DFT results

Compound; Symmetry; Method; Effective mass of electrons [m₀]
SnTiSr2O6; I4/m; GGA-PBE; 0.58